Computed values

formula & space group & system & method & remark & result \\
\hline
CoMo3 & Immm & - & PBEsol & - & density of electronic states g(E) within roughly 0.2 eV on either side of the Fermi level 1.075 states/eV per atom; average Fermi velocity 3.429 10⁵ m/s; near-E_F spin polarization -24.12 %; Voigt–Reuss–Hill shear modulus 89.96 GPa; Hill-averaged Young's modulus 241.5 GPa; largest single-site spin moment (m_max) 1.078 Bohr magnetons \\
In2Al2N3As & Pmm2 & on the lattice of Ga2Al2N3As & PBEsol & - & density of electronic states g(E) within roughly 0.2 eV on either side of the Fermi level 0.114 states/eV per atom \\
Mg4LaAg & P4/mmm & - & HSE06 & doubtful & density of electronic states g(E) within roughly 0.2 eV on either side of the Fermi level 0.453 states/eV per atom \\
WC-type NbN & P-6m2 & at 7.5 GPa & HSE06 & - & density of electronic states g(E) within roughly 0.2 eV on either side of the Fermi level 0.026 states/eV per atom \\
NbSi & Cmcm & - & OFR2 & - & density of electronic states g(E) within roughly 0.2 eV on either side of the Fermi level 0.547 states/eV per atom; average Fermi velocity 5.116 10⁵ m/s \\
Ba3InO & Pm-3m & +3% biaxial strain in the (001) plane, other dimensions held & rev-vdW-DF2 & - & density of electronic states g(E) within roughly 0.2 eV on either side of the Fermi level 0.999 states/eV per atom \\
hexagonal InFeO3 & P63/mmc & at 9 GPa & LDA & not the ground state & density of electronic states g(E) within roughly 0.2 eV on either side of the Fermi level 0.667 states/eV per atom; near-E_F spin polarization -80.14 %; largest single-site spin moment (m_max) 2.355 Bohr magnetons \\
SrFeCoSi2 & I-4m2 & +2.25% biaxial strain in the (001) plane & rSCAN & - & density of electronic states g(E) within roughly 0.2 eV on either side of the Fermi level 0.524 states/eV per atom \\
Sc2RuMg2 & I4/mmm & - & r²SCAN & - & density of electronic states g(E) within roughly 0.2 eV on either side of the Fermi level 0.435 states/eV per atom \\
LuMnNO & P4/mmm & - & PBEsol & not the ground state & density of electronic states g(E) within roughly 0.2 eV on either side of the Fermi level 0.230 states/eV per atom; average Fermi velocity 5.138 10⁵ m/s; near-E_F spin polarization -7.17 %; Voigt–Reuss–Hill shear modulus 111.8 GPa; Hill-averaged Young's modulus 273.1 GPa; C11 293.1 GPa \\
RbCsPb2As2 & C2/m & - & r²SCAN+D3(BJ) & - & density of electronic states g(E) within roughly 0.2 eV on either side of the Fermi level 0.042 states/eV per atom \\
Ti4AuC2S & P-6m2 & - & HSE06 & - & density of electronic states g(E) within roughly 0.2 eV on either side of the Fermi level 0.463 states/eV per atom \\
Au4Zn3 & I4/mmm & - & HSE06 & - & density of electronic states g(E) within roughly 0.2 eV on either side of the Fermi level 0.243 states/eV per atom \\
LuTaC2 & R-3m & - & r²SCAN & - & density of electronic states g(E) within roughly 0.2 eV on either side of the Fermi level 0.138 states/eV per atom; direction-averaged ω_p 3.537 eV; Drude ħω_p (ab-plane component) 3.507 eV; ħω_p,c 3.596 eV; (ρλ)_avg over directions 27.00 10⁻¹⁶ Ω m²; basal-plane resistivity scaling figure of merit (ρ_0λ) 27.88 10⁻¹⁶ Ω m² \\
hcp Ru & P63/mmc & - & rev-vdW-DF2 & - & density of electronic states g(E) within roughly 0.2 eV on either side of the Fermi level 0.818 states/eV per atom; average Fermi velocity 6.453 10⁵ m/s \\
Ni4GaAl3 & P4/mmm & - & OFR2 & - & density of electronic states g(E) within roughly 0.2 eV on either side of the Fermi level 0.437 states/eV per atom \\
HfZrNbTe6 & P3m1 & -0.8% biaxial strain in the (0001) plane & HSE06 & - & density of electronic states g(E) within roughly 0.2 eV on either side of the Fermi level 0.358 states/eV per atom \\
tantalum phosphide & Pnma & - & HSE06 & - & density of electronic states g(E) within roughly 0.2 eV on either side of the Fermi level 0.262 states/eV per atom \\
VW2Mo5 & I4/mmm & - & LDA & - & density of electronic states g(E) within roughly 0.2 eV on either side of the Fermi level 0.529 states/eV per atom \\
MgLaCu2Al & I-4m2 & - & PBEsol & - & density of electronic states g(E) within roughly 0.2 eV on either side of the Fermi level 0.821 states/eV per atom \\
θ-tantalum mononitride & P-6m2 & +1.5% biaxial strain in the (10-10) plane & r²SCAN+SOC & - & density of electronic states g(E) within roughly 0.2 eV on either side of the Fermi level 0.021 states/eV per atom; strain energy per atom 12.04 meV/atom; average in-plane normal stress (+ tensile, − compressive) 11.71 GPa \\
Ca2PtP & Amm2 & - & PBEsol & - & density of electronic states g(E) within roughly 0.2 eV on either side of the Fermi level 0.587 states/eV per atom; average Fermi velocity 2.958 10⁵ m/s; Voigt–Reuss–Hill shear modulus 29.52 GPa; Hill-averaged Young's modulus 76.56 GPa; direction-averaged ω_p 2.785 eV; (ρλ)_avg over directions 24.47 10⁻¹⁶ Ω m² \\
Co3Si & P63/mmc & -2.4% uniaxial strain along [0001] & HSE06 & - & density of electronic states g(E) within roughly 0.2 eV on either side of the Fermi level 0.473 states/eV per atom; strain energy per atom 9.163 meV/atom; axial stress under uniaxial loading (tensile positive) -12.14 GPa \\
Hf2RhCu3 & P4mm & at 16 GPa & WC & - & density of electronic states g(E) within roughly 0.2 eV on either side of the Fermi level 0.487 states/eV per atom \\